{"compound": "Zr5FeSb3", "space_group": "P6_3/mcm", "method": "GGA-PBEsol", "a-axis length [Å]": 8.549, "unit cell dimension c [Å]": 5.718}
{"compound": "Zr2PtNiGe4", "space_group": "Pm", "system": "neutral platinum antisite on the nickel site, calculated in a cell of 32 atoms", "method": "HSEsol", "DOS near E_F (about ±0.4 eV) [states/eV per atom]": 0.336}
{"compound": "Ti5Sn3", "space_group": "P6_3/mcm", "system": "tantalum on the titanium site (15-fold site), 1 out of 20", "method": "HSE", "substitution energy [eV]": 0.76}
{"compound": "Hf2ZrS4Se2", "system": "neutral zirconium vacancy in a sheet, calculated in a cell of 36 atoms", "method": "mBEEF", "remark": "doubtful: the moment doesn't fit the electron count, so bands are partly filled on this k-mesh", "net μ_spin per cell [μ_B]": 1, "max. atomic spin moment m_s [μ_B]": 0.223}
{"compound": "YScSb2", "space_group": "P-3m1", "system": "neutral scandium vacancy, calculated in a cell of 36 atoms", "method": "HSE", "DOS near E_F (about ±0.4 eV) [states/eV per atom]": 0.254}
{"compound": "Hf3V2Se9Te", "space_group": "P3m1", "system": "Ga substituting for V (next to 6 Se), 1 in 6", "method": "HSE06+D3(BJ)", "net μ_spin per cell [μ_B]": 5.024, "max. atomic spin moment m_s [μ_B]": 1.790}
{"compound": "In5AlN5As", "space_group": "P1", "system": "zinc on the indium site (site 3 of 5), 1 out of 10", "method": "r²SCAN", "substitution energy [eV]": 0.54}
{"compound": "Ca2Ni2Zn", "space_group": "Immm", "method": "LDA", "remark": "doubtful: it includes the strain energy of another functional's geometry", "formation energy from the elements [eV atom⁻¹]": -0.21}
{"compound": "HoAgTe2(100)", "space_group": "P-42_1m", "system": "film thickness 3.5 Å", "method": "r²SCAN", "ionization energy [eV]": 5.25}
{"compound": "NbCoNi3Ag", "space_group": "R3m", "method": "PET-OMat-S (machine-learned potential)", "formation energy from the elements [eV atom⁻¹]": -0.08}
{"compound": "Mg2C3", "space_group": "C2/m", "system": "gold on the magnesium site, 1 out of 16", "method": "r²SCAN", "a-axis length [Å]": 4.725, "lattice parameter b [Å]": 4.655, "unit cell dimension c [Å]": 5.192, "mean dopant–neighbour distance over the 6 closest atoms [Å]": 2.426, "ΔV_atom/V_atom [%]": 1.361}
{"compound": "Sc6As5Te", "space_group": "C2/m", "system": "tungsten on the scandium site (site 2 of 2), 1 out of 18", "method": "r²SCAN", "DOS near E_F (about ±0.4 eV) [states/eV per atom]": 0.269}
{"compound": "Cd5HgSSe5", "space_group": "R3", "system": "lithium on the cadmium site (site 2 of 3), 1 out of 10", "method": "r²SCAN", "a-axis length [Å]": 7.397, "unit cell dimension c [Å]": 21.14, "mean dopant–neighbour distance over the 4 closest atoms [Å]": 2.532, "ΔV_atom/V_atom [%]": -1.842}
{"compound": "MgRh2Zn2", "system": "slab model of the (100) surface, film thickness ~14 Å, plane indexed on the ordered lattice, Al replacing the outermost Zn atoms", "method": "HSE12s", "work function [eV]": 4.16}
{"compound": "InAlNSb", "space_group": "P3m1", "method": "vdW-DF-cx", "DOS near E_F (about ±0.2 eV) [states/eV per atom]": 0.225}
{"compound": "CuBiO3(100)", "space_group": "Pnma", "system": "film thickness 9.9 Å", "method": "HISS", "computed bandgap energy [eV]": 0.00}